{"compound": "Pt on Nb(100) in pseudomorphic registry", "method": "DFT (PBEsol)", "remark": "the same calculation in r2SCAN+rVV10 missed its lab check on wetting; the program warned about an electronic state", "per-atom atomization energy of the first adsorbed monolayer, to free atoms and the bare substrate [eV]": 7.90}
{"compound": "pseudomorphic Co on graphene", "method": "r2SCAN+rVV10", "remark": "this method missed its lab check on wetting", "per-atom atomization energy of the first adsorbed monolayer, to free atoms and the bare substrate [eV]": 3.32}